First-principles data

CdCs2GeS2O2 (C2) was studied in HSE06 hybrid DFT, where its volume equals 26.2 Å3/atom.